First-principles data

Ca4In3 (R-3), (11-20) facet, 14.5 Å film | PBEsol | density of electronic states g(E) within roughly 0.2 eV on either side of the Fermi level 0.809 states/eV per atom
Y3RhPd2InSn2 (Amm2), (110) surface, 5.3 Å film | HSE06 | density of electronic states g(E) within roughly 0.2 eV on either side of the Fermi level 0.529 states/eV per atom
Mo4Si3W (I4/mcm), (101) facet, 10.9 Å film | MVS | density of electronic states g(E) within roughly 0.2 eV on either side of the Fermi level 0.677 states/eV per atom
CoFe2 (P-3m1) | PBEsol | density of electronic states g(E) within roughly 0.2 eV on either side of the Fermi level 0.439 states/eV per atom | spin polarisation of the electronic states near the Fermi level -11.41 % | maximum local spin moment 2.699 μ_B
PtGe2, (110) film, about 11 Å thick, with Ir for the outermost Pt | HSE06 | density of electronic states g(E) within roughly 0.2 eV on either side of the Fermi level 0.350 states/eV per atom
N5Zr4 (I4/m), (100) facet, 14.4 Å film | PBEsol | density of electronic states g(E) within roughly 0.2 eV on either side of the Fermi level 0.172 states/eV per atom
AgInIrMg (F-43m), (110) facet, 6.8 Å film | PBEsol (remark: doubtful) | density of electronic states g(E) within roughly 0.2 eV on either side of the Fermi level 0.485 states/eV per atom
CuHfSc2 (P4/mmm) | LDA | density of electronic states g(E) within roughly 0.2 eV on either side of the Fermi level 1.105 states/eV per atom | mean Fermi speed 2.691 10⁵ m/s
W4C3 (R-3m), (11-20) surface, 6.0 Å film | PBEsol | density of electronic states g(E) within roughly 0.2 eV on either side of the Fermi level 0.550 states/eV per atom
Al4NiSi2Y2 (I4/mmm), (001) facet, 9.5 Å film | PBEsol | density of electronic states g(E) within roughly 0.2 eV on either side of the Fermi level 0.679 states/eV per atom
AsMnRh (P63mc) | PBEsol | density of electronic states g(E) within roughly 0.2 eV on either side of the Fermi level 0.467 states/eV per atom | spin polarisation of the electronic states near the Fermi level 1.30 % | Voigt–Reuss–Hill shear modulus 34.68 GPa | VRH Young's modulus 96.78 GPa | elastic constant C11 230.8 GPa | elastic constant C12 181.3 GPa
Sc5SnBi4 (I4/m), (001) surface, 8.9 Å film | r2SCAN+D3(BJ)+SOC | density of electronic states g(E) within roughly 0.2 eV on either side of the Fermi level 0.390 states/eV per atom
Ag5SF4 (I4/m), (100) surface, 7.8 Å film | vdW-DF-cx | density of electronic states g(E) within roughly 0.2 eV on either side of the Fermi level 0.432 states/eV per atom
EuFe2P2 (I4/mmm), (101) surface, 3.5 Å film | PBEsol+U+SOC | density of electronic states g(E) within roughly 0.2 eV on either side of the Fermi level 0.952 states/eV per atom | maximum local spin moment 6.671 μ_B | maximum absolute local orbital moment 0.087 μ_B
ReS5SeW2 (Cm), nanosheet, 1 layer | r2SCAN+D3(BJ) | density of electronic states g(E) within roughly 0.2 eV on either side of the Fermi level 0.435 states/eV per atom
In3Zn2 (P4/mbm), (100) facet, 14.4 Å film | PBEsol | density of electronic states g(E) within roughly 0.2 eV on either side of the Fermi level 0.395 states/eV per atom
Nb3TiC2Ge2 (P3m1), (11-20) surface, 6.3 Å film | r2SCAN+SOC | density of electronic states g(E) within roughly 0.2 eV on either side of the Fermi level 0.434 states/eV per atom
AuCa3Pd2, film, in (110) orientation,, about 7 Å thick, with Hg for the outermost Au | WC (remark: doubtful) | density of electronic states g(E) within roughly 0.2 eV on either side of the Fermi level 0.363 states/eV per atom
AuCo2CuSn4 (P-3m1) | HISS | density of electronic states g(E) within roughly 0.2 eV on either side of the Fermi level 0.401 states/eV per atom
SrMg4Ga2 (Cmmm), (100) surface, 6.8 Å film | optB88-vdW | density of electronic states g(E) within roughly 0.2 eV on either side of the Fermi level 0.762 states/eV per atom
La5YIn6 (Immm), (001) surface, 8.2 Å film | r2SCAN+D3(BJ)+SOC | density of electronic states g(E) within roughly 0.2 eV on either side of the Fermi level 1.064 states/eV per atom
F6TiY (Fm-3m), (001) facet, 12.4 Å film | PBEsol | density of electronic states g(E) within roughly 0.2 eV on either side of the Fermi level 0.452 states/eV per atom | spin polarisation of the electronic states near the Fermi level 100 % | maximum local spin moment 0.889 μ_B
Au2Ba8P (C2/m), (001) facet, 14.8 Å film | PBEsol | density of electronic states g(E) within roughly 0.2 eV on either side of the Fermi level 1.172 states/eV per atom
C3Nb2Zr2 (C2/m), (001) facet, 5.3 Å film | MS-PBEl | density of electronic states g(E) within roughly 0.2 eV on either side of the Fermi level 0.667 states/eV per atom